DFT results

Crystal; Symmetry; Functional; Average electron effective mass [m_e]
monoclinic ScIn₂Ga₄AlAs₈; Pm; mTASK; 0.09